compound & symmetry & method & energy of formation [eV per atom] \\
\hline
AlWZrC & No. 164 & MACE-MPA-0 (machine-learned potential) & -0.29 \\